Computed values

With r2SCAN, we obtain for Co3Ir2 [P2/c] a bulk resistivity times mean free path along the axis where the product is largest of 20.1 ×10⁻¹⁶ Ω m² and a current spin polarization of 30 %.